compound  space group  functional  formation energy [eV/atom]
Li4 P6 Pd6 Rh1  #229  DFT (r2SCAN)  -0.64